Relaxed structures from a DFT study of interstitial O near the interface of amorphous SiO2 on amorphous InGaZnO4 (model 2)

They can include metastable forms and reference structures, such as a clean host or a free molecule. Learned potentials proposed many of the starting structures, and made any amorphous part.

A periodic cell (Ga20In20O151Si35Zn20, charge -1, net moment 1 μB), relaxed in r2SCAN:
246
Lattice="11 0 0 0 11 0 0 0 26.7144" pbc="T T T"
O 1.505 6.952 0.013
In 0.014 9.1 0.024
In 8.396 5.797 0.144
O 3.511 9.059 0.138
O 6.977 1.405 0.225
Zn 8.918 1.041 0.278
Zn 10.572 3.328 0.522
O 7.26 3.969 0.567
O 6.782 7.029 0.749
O 9.928 7.419 0.799
O 6.833 9.621 0.99
O 9.729 10.464 1.043
Ga 2.56 10.511 1.099
Zn 0.267 6.074 1.387
Zn 2.814 7.672 1.409
Zn 6.046 0.398 1.597
Zn 2.251 2.591 1.655
O 3.997 6.219 1.701
O 1.396 9.138 1.723
O 9.421 2.369 1.756
O 0.857 4.094 1.837
O 4.196 10.987 1.874
O 1.554 0.854 2.042
O 9.067 5.387 2.203
In 8.431 9.368 2.407
Zn 10.504 0.788 2.461
In 5.8 6.562 2.561
In 7.937 3.554 2.769
O 1.361 6.651 2.922
O 3.307 3.308 3.031
O 10.094 8.112 3.005
O 6.523 1.929 3.236
In 2.917 5.309 3.29
O 7.415 7.689 3.435
O 6.459 4.859 3.544
Ga 1.053 8.442 3.514
O 8.854 0.024 3.551
Ga 9.018 6.63 3.594
O 3.3 8.702 3.619
Ga 4.449 10.135 3.552
O 6.304 10.239 3.703
In 0.157 3.656 3.788
Zn 4.752 2.429 3.951
Zn 1.892 0.7 4.087
O 0.244 1.666 4.219
O 4.404 6.311 4.449
O 3.781 0.623 4.463
Ga 7.265 0.721 4.508
O 9.278 3.939 4.464
O 0.783 10.012 4.553
Zn 10.071 0.221 5.134
O 1.537 4.65 5.145
Zn 6.794 8.643 5.132
Ga 5.747 5.138 5.269
O 9.473 6.746 5.322
Ga 3.525 7.777 5.348
O 1.563 7.756 5.472
O 4.551 3.65 5.57
O 8.579 1.374 5.712
O 4.891 9.08 5.811
O 8.176 9.613 6.093
O 6.106 1.008 6.205
Ga 2.773 3.616 6.164
O 6.511 6.746 6.152
O 7.08 4.25 6.347
In 0.191 6.284 6.316
O 2.459 1.799 6.446
Ga 1.014 9.461 6.403
In 4.184 0.173 6.498
In 9.08 3.264 6.471
O 10.957 10.982 6.902
O 3.744 6.85 7.007
Zn 6.157 2.755 7.243
Ga 7.766 5.852 7.219
O 2.611 9.89 7.228
Zn 7.802 0.4 7.304
Zn 5.412 7.783 7.408
Ga 0.909 1.438 7.45
O 10.935 2.986 7.487
O 9.534 5.196 7.479
O 10.841 8.357 7.519
Ga 9.005 8.837 7.504
O 2.826 4.15 7.914
O 8.002 2.276 8.157
O 1.042 6.085 8.295
O 8.172 7.426 8.322
Ga 2.937 5.98 8.367
O 4.388 0.618 8.583
Zn 3.297 2.493 8.845
Zn 0.009 4.441 8.808
O 8.339 10.121 8.764
O 5.37 3.075 8.982
O 7.138 5.268 9
O 5.367 8.763 8.986
O 1.647 1.365 9.146
In 3.486 9.728 9.138
Ga 0.611 7.834 9.265
O 2.525 7.798 9.605
Ga 8.681 6.133 9.738
Ga 8.554 2.696 9.833
O 4.153 5.801 9.79
Ga 5.634 4.675 9.874
Zn 9.775 10.568 10.007
O 0.42 9.557 10.117
O 9.909 1.494 10.204
O 10.288 7.025 10.245
In 7.009 8.927 10.214
O 9.398 4.355 10.271
In 5.256 1.352 10.394
Ga 0.645 1.969 10.534
O 3.653 2.637 10.835
O 0.989 3.806 10.811
O 3.454 10.588 11.048
O 7.3 2.13 11.105
Ga 3.656 7.106 11.121
O 7.848 7.109 11.124
O 6.059 10.609 11.277
O 8.68 9.722 11.512
Ga 2.701 3.916 11.631
O 5.884 4.739 11.722
O 5.278 7.867 11.834
In 1.549 10.119 11.758
Zn 10.51 4.67 11.939
O 0.877 1.103 12.124
O 2.944 5.689 12.206
In 9.633 7.93 12.19
O 2.702 8.275 12.331
In 7.599 0.373 12.419
Zn 6.905 3.394 12.645
In 6.668 6.419 12.72
In 4.405 9.658 12.711
O 10.752 6.3 12.87
Zn 1.425 7.07 13.176
O 0.281 9.057 13.322
O 2.574 3.43 13.415
O 6.189 1.845 13.491
O 10.323 3.438 13.625
O 8.059 4.719 13.551
O 8.148 7.57 13.803
O 2.41 10.524 13.815
O 8.926 0.692 13.869
In 0.956 2.097 13.905
In 3.452 5.101 14.223
O 5.593 10.48 14.175
O 5.268 6.232 14.385
Si 1.116 9.863 14.492
Si 9.16 4.079 14.585
Si 5.609 0.995 14.745
O 0.141 0.074 15.015
O 2.163 6.506 15.089
O 4.15 1.551 15.204
Si 9.499 10.962 15.152
Si 8.159 8.085 15.333
O 8.987 9.457 15.354
O 8.297 3.022 15.47
O 4.021 8.251 15.6
O 1.65 2.5 15.746
O 9.867 4.998 15.75
Si 5.294 7.251 15.678
O 6.593 8.167 15.772
O 1.431 8.926 15.77
Si 2.521 7.777 16.047
O 6.571 1.147 16.06
Si 3.184 2.442 16.118
O 3.903 4.01 16.139
O 9.156 0.754 16.513
Si 7.965 1.84 16.51
O 8.814 7.189 16.492
O 5.106 6.246 16.94
Si 9.422 5.823 17.072
Si 4.684 4.763 17.409
O 2.579 7.522 17.631
O 3.223 1.982 17.655
O 5.967 3.928 17.834
O 7.957 2.392 18.031
O 8.322 5.032 17.956
O 10.6 6.215 18.119
O 0.814 0.782 18.371
Si 7.428 3.823 18.534
O 3.696 4.825 18.662
Si 2.071 1.783 18.761
O 1.432 3.185 19.249
Si 2.626 7.916 19.197
O 9.937 9.775 19.213
Si 10.914 0.059 19.526
O 3.043 9.452 19.465
Si 10.893 6.557 19.684
O 1.183 7.52 19.787
O 2.949 1.093 19.937
O 3.708 7.039 20.002
O 7.373 3.869 20.143
Si 3.837 5.445 20.162
O 9.973 1.153 20.287
O 9.731 7.438 20.41
O 0.135 5.144 20.462
Si 2.615 10.624 20.513
Si 1.274 3.998 20.641
Si 9.335 9.003 20.559
O 1.015 10.533 20.608
O 5.267 5.211 20.809
O 7.742 9.055 20.906
O 2.66 4.757 21.019
Si 6.534 4.432 21.416
Si 9.401 0.616 21.718
O 7.776 0.553 21.761
O 0.992 2.891 21.784
O 9.855 10.012 21.776
O 3.262 10.542 21.958
Si 7.273 10.029 22.153
O 5.96 3.206 22.295
O 7.401 5.455 22.284
O 5.689 9.811 22.269
O 10.013 1.549 22.88
Si 4.47 10.565 23.012
Si 0.442 2.27 23.165
O 5.048 1.015 23.417
O 9.705 5.122 23.434
O 8.762 7.491 23.36
Si 8.299 5.943 23.546
O 7.91 9.849 23.64
Si 5.423 2.559 23.659
O 1.357 1.198 23.983
O 4.022 3.227 24.189
O 0.431 3.461 24.239
O 3.878 9.845 24.315
O 1.062 5.963 24.365
Si 8.881 8.761 24.367
Si 10.837 4.917 24.541
O 6.542 2.808 24.811
O 10.361 9.201 24.78
O 3.334 7.293 24.862
O 7.614 5.697 24.953
Si 4.047 8.662 25.396
Si 2.224 6.275 25.458
O 5.637 8.434 25.505
Si 1.19 1.203 25.615
Si 3.532 3.392 25.718
O 8.173 8.405 25.792
O 2.9 4.852 25.907
O 10.739 1.696 26.144
O 10.279 4.898 26.09
O 2.366 2.3 26.216
O 1.557 10.752 26.207
Si 6.424 2.87 26.444
Si 6.789 8.42 26.614
O 4.793 3.059 26.705

A periodic cell (Ga20In20O151Si35Zn20, charge -2), relaxed in r2SCAN:
246
Lattice="11 0 0 0 11 0 0 0 26.7144" pbc="T T T"
O 3.599 9.11 0.074
In 10.935 9.166 0.134
Zn 9.066 1.414 0.231
O 6.944 1.458 0.25
O 10.413 5.653 0.304
Zn 10.734 3.758 0.455
O 7.248 3.954 0.598
O 6.83 6.755 0.708
Zn 5.892 0.058 0.901
O 6.726 9.351 0.886
O 9.661 10.749 0.965
Ga 2.584 10.57 1.061
Zn 2.716 7.678 1.206
O 3.936 6.346 1.72
O 9.892 8.197 1.671
O 4.245 0.072 1.777
Zn 2.411 2.603 1.783
O 9.61 2.625 1.828
O 1.539 9.225 1.803
Zn 10.719 6.486 1.944
O 1.142 4.107 2.046
O 1.645 0.899 2.102
In 8.399 9.402 2.322
Zn 10.54 0.859 2.405
O 9.029 5.485 2.478
In 5.761 6.64 2.559
In 7.96 3.637 2.738
O 3.62 3.444 2.962
O 1.281 6.835 3.056
In 2.764 5.322 3.186
O 6.652 2.185 3.473
O 7.344 7.79 3.483
Ga 4.527 10.308 3.467
Ga 1.534 8.599 3.609
O 8.905 10.982 3.566
In 0.003 3.671 3.701
O 3.461 8.822 3.749
O 6.337 10.326 3.738
O 6.73 5.18 3.777
Ga 8.459 6.262 4.023
Zn 4.837 2.494 4.05
Zn 1.901 0.807 4.163
O 0.205 1.693 4.224
O 4.368 6.3 4.439
O 3.823 0.704 4.463
Ga 7.351 0.79 4.469
O 9.25 4.099 4.626
O 0.876 10.037 4.606
Zn 10.11 0.22 5.134
O 1.488 4.667 5.149
Zn 6.791 8.785 5.123
O 9.587 7.04 5.199
Ga 5.676 5.211 5.385
Ga 3.657 7.76 5.45
O 1.732 7.803 5.597
O 8.627 1.379 5.736
O 4.541 3.691 5.674
O 4.965 9.079 5.976
O 6.126 1.023 6.245
Ga 2.729 3.654 6.166
In 0.209 6.31 6.203
O 6.589 6.773 6.201
O 8.173 9.648 6.159
O 2.421 1.818 6.396
O 7.032 4.271 6.45
In 4.225 0.168 6.499
In 9.062 3.264 6.534
Ga 1.058 9.479 6.453
O 10.975 10.99 6.923
O 3.926 6.731 7.054
Zn 7.816 0.392 7.302
Zn 6.128 2.741 7.263
Ga 7.723 5.824 7.346
O 2.643 9.943 7.279
O 9.532 5.261 7.449
Ga 0.916 1.456 7.459
Zn 5.522 7.804 7.492
O 10.861 8.372 7.532
Ga 9.028 8.818 7.509
O 10.901 2.974 7.57
O 2.774 4.125 7.947
O 8.006 2.267 8.192
O 1.069 6.118 8.24
Ga 2.963 5.961 8.375
O 8.175 7.448 8.411
O 4.421 0.623 8.602
Zn 0.041 4.498 8.764
O 8.391 10.122 8.79
Zn 3.328 2.492 8.867
O 5.384 3.069 9.022
O 1.675 1.367 9.15
O 7.159 5.272 9.111
O 5.393 8.733 9.093
Ga 0.652 7.829 9.249
In 3.528 9.731 9.16
O 2.573 7.778 9.593
Ga 8.599 2.701 9.844
O 4.138 5.741 9.838
Ga 8.735 6.144 9.797
Ga 5.638 4.648 9.934
Zn 9.856 10.56 9.985
O 0.502 9.562 10.103
In 7.105 8.928 10.212
O 9.932 1.489 10.257
O 9.452 4.363 10.269
O 10.35 7.029 10.275
In 5.282 1.328 10.42
Ga 0.677 1.977 10.534
O 1.029 3.804 10.838
O 3.679 2.615 10.868
O 7.337 2.147 11.115
Ga 3.683 7.091 11.128
O 3.511 10.592 11.072
O 7.901 7.108 11.183
O 6.131 10.594 11.296
O 8.767 9.716 11.52
Ga 2.737 3.914 11.644
O 5.869 4.719 11.785
In 1.596 10.113 11.773
Zn 10.561 4.671 11.94
O 5.296 7.821 11.875
O 0.916 1.092 12.119
O 2.954 5.689 12.236
In 9.675 7.923 12.236
O 2.726 8.271 12.323
In 7.704 0.389 12.376
Zn 6.908 3.368 12.674
In 6.694 6.404 12.749
In 4.466 9.629 12.705
O 10.782 6.282 12.905
Zn 1.466 7.05 13.182
O 0.316 9.036 13.342
O 2.595 3.42 13.428
O 6.244 1.772 13.478
O 10.337 3.425 13.62
O 8.07 4.705 13.554
O 8.169 7.555 13.837
O 2.442 10.501 13.828
O 8.993 0.682 13.867
In 0.969 2.087 13.891
In 3.484 5.083 14.235
O 5.613 10.41 14.21
O 5.293 6.215 14.416
Si 1.155 9.839 14.511
Si 9.17 4.057 14.579
Si 5.643 0.935 14.731
O 0.177 0.043 15.039
O 4.178 1.513 15.136
O 2.195 6.485 15.107
Si 9.538 10.945 15.157
O 8.296 2.989 15.441
Si 8.185 8.07 15.363
O 8.991 9.455 15.365
O 1.669 2.456 15.733
Si 5.322 7.211 15.725
O 4.052 8.213 15.681
O 9.865 4.962 15.757
O 6.627 8.117 15.834
O 1.468 8.903 15.789
O 6.589 1.111 16.056
Si 3.21 2.372 16.074
O 3.938 3.936 16.11
Si 2.54 7.742 16.085
O 9.184 0.744 16.51
Si 7.981 1.814 16.495
O 8.889 7.189 16.505
O 5.134 6.173 16.96
Si 9.414 5.787 17.077
Si 4.676 4.692 17.399
O 3.251 1.824 17.582
O 2.547 7.471 17.666
O 5.93 3.845 17.882
O 8.246 5.026 17.901
O 7.98 2.376 18.007
O 10.579 6.114 18.15
O 0.818 0.62 18.329
Si 7.42 3.788 18.525
O 3.602 4.768 18.573
Si 2.078 1.639 18.675
O 1.441 3.069 19.084
Si 2.594 7.816 19.246
O 9.946 9.625 19.238
O 3.042 9.335 19.544
Si 10.912 10.929 19.505
Si 10.874 6.42 19.724
O 1.155 7.398 19.831
O 2.959 0.977 19.866
O 3.667 6.912 20.027
O 7.428 3.813 20.131
Si 3.781 5.312 20.098
O 9.956 1.024 20.239
O 0.141 4.965 20.417
Si 1.278 3.799 20.527
O 9.712 7.308 20.45
Si 2.606 10.553 20.533
O 5.237 5.035 20.632
Si 9.334 8.885 20.606
O 1.008 10.45 20.61
O 7.738 8.995 20.938
O 2.644 4.572 20.955
Si 6.545 4.45 21.343
O 1.078 2.546 21.533
Si 9.45 0.527 21.711
O 7.832 0.507 21.798
O 9.865 9.913 21.801
O 7.315 5.668 22.029
O 3.21 10.545 22.001
O 5.675 9.95 22.182
Si 7.273 10.003 22.167
O 6.039 3.296 22.346
O 10.113 1.452 22.842
Si 0.562 2.171 23.026
O 9.637 5.119 23.008
Si 4.467 10.646 22.997
Si 8.288 5.988 23.301
O 8.87 7.517 23.285
O 4.92 1.148 23.381
Si 5.379 2.673 23.67
O 7.81 9.758 23.683
O 0.643 3.58 23.756
O 1.428 1.213 24.007
O 4.027 3.446 24.184
Si 10.616 4.723 24.239
O 4.05 9.855 24.32
Si 8.872 8.717 24.383
O 0.679 5.969 24.457
O 7.51 5.709 24.657
O 3.094 7.362 24.734
O 6.484 2.8 24.847
O 10.274 9.283 24.874
O 9.668 4.061 25.344
Si 4.012 8.586 25.324
Si 1.909 6.414 25.408
O 5.558 8.098 25.458
Si 1.264 1.312 25.643
Si 3.474 3.607 25.706
O 8.172 8.171 25.763
O 2.698 5.013 25.89
O 10.898 1.922 26.213
O 2.457 2.386 26.187
O 1.568 10.838 26.231
Si 6.349 2.915 26.468
In 8.445 5.541 26.501
Si 6.754 8.104 26.533
O 1.347 7.348 26.592
O 4.756 3.295 26.696

A periodic cell (Ga20In20O151Si35Zn20), relaxed in r2SCAN:
246
Lattice="11 0 0 0 11 0 0 0 26.7144" pbc="T T T"
O 4.942 2.881 0.009
O 3.329 9.023 0.01
In 8.482 5.853 0.126
O 7.149 1.373 0.213
Zn 9.124 1.254 0.287
O 7.366 3.919 0.509
Zn 10.751 3.636 0.727
O 6.763 6.913 0.745
Zn 5.909 0.215 1.026
O 6.696 9.457 1.005
O 9.723 10.599 1.042
Ga 2.468 10.507 1.05
O 9.653 7.838 1.215
Zn 2.655 7.632 1.268
O 3.962 6.334 1.721
O 4.195 10.978 1.728
Zn 2.384 2.527 1.804
O 1.397 9.151 1.783
O 9.609 2.476 1.916
O 1.095 4.079 2.089
O 9.111 5.362 2.142
O 1.618 0.834 2.165
In 8.449 9.255 2.285
Zn 10.66 6.698 2.382
Zn 10.57 0.737 2.516
In 7.902 3.472 2.615
In 5.739 6.692 2.602
O 3.633 3.387 2.902
O 1.456 6.854 2.956
In 2.831 5.266 3.178
O 6.607 2.016 3.353
Ga 4.54 10.281 3.434
O 7.466 7.665 3.485
Ga 1.613 8.616 3.634
O 8.927 10.825 3.569
O 6.755 5.091 3.654
O 3.512 8.782 3.722
In 0.041 3.616 3.816
O 6.341 10.221 3.765
Ga 8.495 6.007 3.882
Zn 4.828 2.429 4.029
Zn 1.916 0.826 4.297
O 0.177 1.649 4.299
Ga 7.346 0.692 4.448
O 4.434 6.279 4.425
O 3.858 0.656 4.467
O 9.146 4.118 4.451
O 10.049 6.813 4.458
O 0.9 10.028 4.625
O 1.542 4.654 5.086
Zn 6.868 8.714 5.133
Zn 10.065 0.105 5.187
Ga 5.719 5.168 5.344
Ga 3.709 7.734 5.462
O 4.559 3.663 5.602
O 1.784 7.798 5.558
O 8.622 1.375 5.659
O 5.02 9.033 5.977
Ga 2.76 3.638 6.148
In 0.244 6.352 6.132
O 6.648 6.753 6.135
O 8.293 9.601 6.123
O 6.165 0.99 6.23
O 2.379 1.81 6.303
In 9.031 3.269 6.443
O 7.03 4.246 6.42
In 4.289 0.102 6.506
Ga 1.083 9.489 6.473
O 10.984 10.984 6.947
O 3.973 6.688 7.038
O 9.547 5.329 7.143
Zn 7.848 0.407 7.303
Zn 6.142 2.708 7.274
Ga 7.728 5.814 7.338
O 2.684 9.908 7.265
Ga 0.894 1.496 7.426
O 10.894 3.035 7.429
Zn 5.561 7.767 7.5
O 10.858 8.336 7.456
Ga 9.039 8.857 7.596
O 2.802 4.131 7.909
O 8.037 2.286 8.146
O 1.063 6.113 8.189
Ga 2.967 5.972 8.373
O 8.192 7.42 8.374
O 4.427 0.63 8.588
Zn 0.006 4.52 8.685
O 8.364 10.145 8.803
Zn 3.338 2.52 8.875
O 5.396 3.08 9.009
O 1.669 1.443 9.099
O 7.186 5.256 9.081
O 5.411 8.744 9.071
Ga 0.655 7.83 9.236
In 3.538 9.731 9.175
O 2.568 7.763 9.553
Ga 8.601 2.71 9.825
O 4.156 5.766 9.825
Ga 8.709 6.184 9.828
Ga 5.646 4.66 9.929
Zn 9.829 10.588 10.035
O 0.494 9.584 10.051
O 9.964 1.521 10.183
O 9.494 4.394 10.158
O 10.325 7.075 10.246
In 7.033 8.956 10.311
In 5.273 1.349 10.431
Ga 0.699 2.005 10.531
O 1.053 3.825 10.842
O 3.688 2.649 10.857
O 7.35 2.164 11.107
Ga 3.696 7.098 11.141
O 3.492 10.606 11.065
O 7.878 7.131 11.194
O 6.096 10.635 11.325
O 8.732 9.747 11.538
Ga 2.751 3.933 11.672
O 5.899 4.754 11.761
In 1.57 10.123 11.752
Zn 10.591 4.69 11.914
O 5.302 7.877 11.882
O 0.92 1.111 12.11
O 2.987 5.704 12.256
In 9.661 7.956 12.259
O 2.709 8.283 12.287
In 7.638 0.412 12.45
Zn 6.921 3.402 12.673
In 6.684 6.425 12.788
In 4.404 9.664 12.765
O 10.785 6.313 12.86
Zn 1.466 7.069 13.195
O 0.319 9.064 13.327
O 2.613 3.433 13.445
O 6.202 1.846 13.496
O 8.085 4.741 13.531
O 10.349 3.465 13.592
O 8.163 7.592 13.842
O 2.456 10.503 13.813
O 9.001 0.732 13.857
In 0.969 2.115 13.898
O 5.604 10.492 14.21
In 3.466 5.103 14.286
O 5.289 6.232 14.444
Si 1.155 9.866 14.505
Si 9.188 4.101 14.564
Si 5.628 1.009 14.773
O 0.184 0.084 15.007
O 2.174 6.529 15.107
O 4.18 1.578 15.248
Si 9.542 10.992 15.153
O 8.985 9.502 15.345
O 8.328 3.038 15.441
Si 8.177 8.117 15.371
O 4.036 8.258 15.641
O 1.652 2.497 15.744
O 9.884 5.03 15.719
Si 5.306 7.256 15.738
O 6.614 8.162 15.827
O 1.453 8.941 15.791
O 6.62 1.163 16.061
Si 2.533 7.785 16.091
Si 3.178 2.446 16.152
O 3.873 4.026 16.192
O 9.208 0.793 16.506
Si 8.009 1.87 16.506
O 8.88 7.235 16.508
O 5.08 6.259 16.998
Si 9.457 5.841 17.056
Si 4.697 4.758 17.451
O 3.184 1.983 17.685
O 2.575 7.523 17.672
O 6.013 3.923 17.752
O 8.339 5.069 17.935
O 8.014 2.429 18.02
O 10.659 6.182 18.086
O 0.777 0.755 18.313
Si 7.449 3.853 18.506
Si 2.009 1.762 18.767
O 3.783 4.758 18.756
O 9.845 9.727 19.096
O 1.369 3.152 19.289
Si 2.6 7.89 19.253
Si 10.841 -0.001 19.421
O 3.038 9.414 19.555
Si 10.866 6.546 19.661
O 1.133 7.532 19.809
O 2.859 1.058 19.949
O 7.332 3.91 20.106
O 3.655 6.985 20.058
O 9.905 1.095 20.177
Si 3.844 5.403 20.252
O 9.624 7.386 20.299
Si 9.194 8.944 20.42
O 0.111 5.155 20.464
O 0.908 10.454 20.526
Si 2.505 10.6 20.535
Si 1.223 3.988 20.673
O 7.59 9.02 20.741
O 5.262 5.241 20.969
O 2.64 4.691 21.057
Si 6.569 4.421 21.444
O 7.666 0.526 21.53
Si 9.292 0.516 21.57
O 9.698 9.911 21.66
O 0.845 2.953 21.85
Si 7.089 10.039 21.949
O 5.489 9.873 21.985
O 3.044 10.608 22.035
O 6.002 3.153 22.276
O 7.559 5.334 22.309
O 9.943 1.308 22.788
Si 4.373 10.563 22.93
Si 0.166 2.287 23.149
O 8.379 7.682 23.246
O 5.012 0.971 23.412
O 9.931 5.788 23.522
Si 8.329 6.091 23.53
O 7.575 9.972 23.518
Si 5.465 2.501 23.633
O 1.256 1.5 24.071
O 10.508 3.4 24.078
O 4.115 3.213 24.237
O 3.904 9.749 24.23
Si 8.602 8.941 24.255
O 1.346 5.252 24.386
Si 10.76 4.907 24.555
O 10.025 9.526 24.669
O 6.629 2.716 24.762
O 3.273 7.18 24.762
O 7.7 5.699 24.94
Si 3.939 8.568 25.311
Si 2.347 6.02 25.382
O 5.503 8.268 25.537
Si 1.197 1.376 25.687
O 0.725 7.533 25.739
O 8.041 8.445 25.729
Si 3.689 3.345 25.786
O 3.253 4.859 26.078
O 10.295 4.976 26.124
O 1.459 10.875 26.21
O 10.847 1.976 26.328
O 2.458 2.35 26.283
Si 6.552 2.808 26.382
Si 6.694 8.282 26.584
In 10.779 9.206 26.598
O 1.476 6.635 26.672

A periodic cell (Ga20In20O151Si35Zn20), relaxed in r2SCAN:
246
Lattice="11 0 0 0 11 0 0 0 26.7144" pbc="T T T"
O 3.529 9.135 0.126
Zn 8.856 1.279 0.237
O 6.827 1.361 0.187
In 10.829 9.167 0.329
Zn 10.492 3.535 0.499
O 7.176 3.882 0.485
O 6.701 6.777 0.687
O 6.699 9.424 0.8
Zn 5.68 0.049 0.86
O 9.55 10.687 1.014
Ga 2.448 10.586 1.123
O 9.557 5.549 1.17
Zn 2.813 7.71 1.319
Zn 0.431 6.074 1.452
Zn 2.236 2.639 1.68
O 3.976 6.295 1.74
O 4.114 0.075 1.824
O 9.367 2.514 1.763
O 1.425 9.157 1.795
O 0.855 4.119 1.868
O 9.737 8.164 1.968
O 1.5 0.919 2.101
In 8.184 9.61 2.347
Zn 10.426 0.919 2.497
O 8.977 5.448 2.491
In 5.821 6.58 2.599
In 7.905 3.543 2.93
O 3.302 3.369 3.045
O 1.399 6.759 2.972
In 2.952 5.37 3.365
Ga 9.162 7.091 3.386
O 7.402 7.802 3.435
O 6.547 2.06 3.468
Ga 4.507 10.272 3.505
O 8.874 0.073 3.602
O 6.418 4.878 3.573
Ga 1.443 8.519 3.684
O 3.408 8.799 3.671
O 6.345 10.274 3.685
In 0.164 3.708 3.842
Zn 4.756 2.522 3.979
Zn 1.891 0.805 4.18
O 0.208 1.714 4.26
O 3.813 0.684 4.471
O 9.291 3.982 4.531
O 4.465 6.391 4.47
Ga 7.274 0.771 4.577
O 0.854 10.043 4.603
O 10.105 7.303 4.857
Zn 10.075 0.197 5.185
O 1.563 4.72 5.156
Zn 6.841 8.697 5.17
Ga 5.762 5.178 5.319
Ga 3.683 7.824 5.47
O 4.525 3.729 5.595
O 1.779 7.821 5.56
O 8.615 1.382 5.777
O 4.994 9.121 5.914
O 8.249 9.63 6.115
Ga 2.77 3.661 6.207
O 6.613 6.781 6.155
O 6.144 1.003 6.265
In 0.241 6.367 6.26
O 2.428 1.834 6.391
O 7.062 4.26 6.397
In 4.216 0.205 6.52
In 9.098 3.284 6.503
Ga 1.064 9.51 6.459
O 10.989 0.016 6.937
O 3.921 6.787 7.055
O 9.569 5.324 7.239
Zn 6.186 2.749 7.289
Ga 7.753 5.838 7.295
O 2.669 9.929 7.262
Zn 7.849 0.426 7.366
Ga 0.92 1.49 7.468
O 10.946 3.041 7.517
Zn 5.547 7.792 7.486
O 10.885 8.383 7.517
Ga 9.051 8.867 7.549
O 2.805 4.167 7.962
O 8.035 2.32 8.188
O 1.077 6.132 8.26
Ga 2.981 6.015 8.393
O 8.211 7.442 8.355
O 4.42 0.655 8.603
Zn 0.098 4.496 8.801
O 8.385 10.143 8.797
Zn 3.339 2.524 8.888
O 5.397 3.097 9.011
O 5.425 8.789 9.038
O 1.687 1.406 9.143
O 7.198 5.275 9.051
In 3.544 9.75 9.165
Ga 0.662 7.863 9.268
O 2.58 7.796 9.583
O 4.197 5.806 9.813
Ga 8.727 6.189 9.793
Ga 8.606 2.733 9.858
Ga 5.67 4.682 9.911
Zn 9.831 10.588 10.038
O 0.496 9.601 10.083
O 9.951 1.52 10.212
O 9.481 4.405 10.211
O 10.337 7.078 10.263
In 7.053 8.954 10.275
In 5.29 1.364 10.431
Ga 0.689 1.986 10.541
O 1.032 3.824 10.809
O 3.691 2.645 10.867
O 7.349 2.166 11.121
Ga 3.706 7.106 11.136
O 3.503 10.605 11.067
O 7.887 7.13 11.168
O 6.109 10.633 11.296
O 8.735 9.738 11.531
Ga 2.731 3.923 11.651
O 5.906 4.748 11.749
In 1.59 10.127 11.761
Zn 10.563 4.687 11.932
O 5.318 7.875 11.855
O 0.916 1.107 12.122
O 2.98 5.693 12.22
In 9.668 7.948 12.244
O 2.727 8.274 12.307
In 7.65 0.4 12.428
Zn 6.909 3.395 12.679
In 4.426 9.651 12.734
In 6.695 6.423 12.753
O 10.781 6.303 12.88
Zn 1.467 7.056 13.168
O 0.32 9.057 13.314
O 2.569 3.431 13.425
O 6.201 1.82 13.481
O 8.07 4.733 13.546
O 10.334 3.456 13.601
O 8.171 7.568 13.827
O 2.461 10.493 13.813
O 9.005 0.693 13.852
In 0.944 2.103 13.901
In 3.475 5.083 14.237
O 5.632 10.447 14.181
O 5.284 6.225 14.395
Si 1.161 9.848 14.493
Si 9.168 4.079 14.571
Si 5.625 0.964 14.738
O 0.189 0.059 15.013
O 2.181 6.495 15.072
Si 9.55 10.948 15.141
O 4.161 1.511 15.182
O 9.008 9.455 15.345
O 8.302 2.99 15.41
Si 8.18 8.083 15.357
O 4.041 8.226 15.642
O 1.646 2.457 15.742
Si 5.314 7.226 15.703
O 9.853 4.976 15.761
O 6.615 8.139 15.804
O 1.456 8.909 15.77
O 6.598 1.115 16.04
Si 3.183 2.383 16.101
O 3.897 3.954 16.112
Si 2.532 7.749 16.051
O 9.198 0.746 16.492
Si 7.994 1.813 16.464
O 8.86 7.197 16.508
O 5.122 6.19 16.94
Si 9.39 5.797 17.08
Si 4.663 4.711 17.384
O 3.213 1.872 17.625
O 2.544 7.46 17.627
O 5.916 3.838 17.822
O 8.227 5.029 17.908
O 7.99 2.372 17.973
O 10.547 6.13 18.164
O 0.78 0.685 18.388
Si 7.397 3.77 18.477
O 3.617 4.797 18.586
Si 2.054 1.689 18.729
O 1.424 3.113 19.166
Si 2.576 7.86 19.19
O 9.914 9.675 19.288
O 2.995 9.396 19.446
Si 10.885 10.976 19.556
Si 10.871 6.474 19.718
O 1.135 7.471 19.785
O 2.929 1.022 19.927
O 3.642 6.979 20.008
O 7.353 3.728 20.082
Si 3.792 5.385 20.091
O 9.92 1.053 20.316
O 0.16 5.052 20.467
O 9.725 7.343 20.491
Si 2.59 10.557 20.509
Si 1.29 3.887 20.58
O 5.263 5.162 20.626
Si 9.34 8.912 20.647
O 0.992 10.481 20.648
O 2.678 4.636 20.981
O 7.75 8.966 21.031
Si 6.538 4.454 21.273
O 1.04 2.707 21.663
Si 9.415 0.54 21.777
O 7.799 0.467 21.932
O 7.473 5.612 21.874
O 9.864 9.933 21.864
O 3.253 10.422 21.95
O 5.978 3.374 22.331
Si 7.297 9.939 22.28
O 5.707 9.805 22.375
O 10.05 1.508 22.895
Si 4.453 10.604 22.989
Si 0.502 2.208 23.095
O 9.682 4.984 23.112
O 4.92 1.127 23.229
Si 8.327 5.89 23.21
O 8.952 7.391 23.349
Si 5.325 2.641 23.591
O 7.896 9.661 23.781
O 1.35 1.17 24.021
O 0.58 3.512 24.029
O 3.932 3.311 24.152
Si 10.785 4.877 24.272
O 0.91 6.052 24.262
Si 8.913 8.581 24.449
O 3.951 9.971 24.386
O 7.397 5.531 24.455
O 6.408 2.742 24.795
O 3.103 7.429 24.828
O 10.302 9.069 25.056
Si 2.026 6.36 25.389
O 5.535 8.209 25.431
Si 3.983 8.69 25.362
Si 1.099 1.269 25.639
Si 3.401 3.483 25.668
O 10.077 4.787 25.72
O 2.756 4.953 25.843
O 8.139 7.968 25.784
O 10.662 1.856 26.101
O 2.273 2.379 26.213
In 8.103 5.533 26.331
O 1.414 10.826 26.292
Si 6.26 2.825 26.412
Si 6.7 8.138 26.526
O 4.656 3.127 26.673
O 1.312 7.009 26.709
